DFT results

crystal & symmetry & case & method & remark & result \\
\hline
Ti4SiGe3 & Cm & - & DFT (LDA) & - & DOS within ~0.4 eV of EF 0.474 states/eV per atom; excess enthalpy over a mechanical mixture of Cmcm TiSi and Cmcm TiGe 6.517 meV/atom \\
CaPtMnSi2 & I-4m2 & - & optB88-vdW+SOC & - & net magnetic moment μ 0.47 μ_B/atom \\
hexagonal diamond Si & P63/mmc & +1% uniaxial strain along [0001] & GFN1-xTB (tight binding) & - & min. optical phonon freq. at Γ (imag. as negative) 93.46 cm^-1 \\
Rh₃PtB₄ & #21 & - & DFT (PBEsol) & doubtful: it relaxed to a cell whose proportions differ from the given one's by over 8% & DOS within ~0.4 eV of EF 0.609 states/eV per atom; frequency of the highest optical mode at Γ in the computed cell 711.6 cm^-1; excess enthalpy over a mechanical mixture of I4/mmm PtB and I4/mmm RhB 44.44 meV/atom \\
OsSi₂ & #225 & - & MACE-MPA-0 (machine-learned potential) & - & c11 131.5 GPa; c12 186.6 GPa; c44 9.10 GPa \\
AcAgOSe & #129 & (110)-plane biaxial strain: +1.5%, cell clamped out of plane & DFT (r2SCAN) & - & strain energy 4.424 meV/atom; average in-plane stress (tensile positive) 2.136 GPa \\
K₂MgBrClI₂ & #71 & - & DFT (PBEsol) & - & me* 0.38 m_e \\
CaTlInCl₄ & #8 & - & hybrid DFT (HSE06) & - & calculated electronic band gap 4.02 eV \\
In₂Te₅ & #87 & - & DFT (LDA) & - & hole effective mass (harmonic mean over directions) 0.240 m_e; G_VRH 17.68 GPa; VRH Young's modulus 43.15 GPa; c11 53.26 GPa; c12 9.38 GPa \\
ordered Hg₀.₂₅Zn₀.₇₅Se₀.₅Te₀.₅ & #156 & +3% uniaxial deformation along [112̄0] & DFT (r2SCAN) & - & min. optical phonon freq. at Γ (imag. as negative) 21.28 cm^-1 \\
TiNb₅W₂Al₄ & #107 & applied [110]–[001] shear of +1.2% & MACE-MPA-0 (machine-learned potential) & doubtful: the cells may differ in a second way, such as a distortion that only some of them made, so their differences needn't come from the stated change & strain energy -10.52 meV/atom \\
ordered HgTeSe₁.₅S₀.₅ & #8 & - & r2SCAN+D3(BJ) & without LO-TO splitting & highest phonon wavenumber at q = 0 (without LO–TO splitting) 306 cm^-1 \\